Calculated properties

* Co2NiZnN (P4/mmm): PET-OMat-S (machine-learned potential) bulk modulus 185 GPa
* SrSnO3 (Imma, No. 74): HSE06+BSE real part of the complex refractive index at 589 nm with excitonic effects 2.055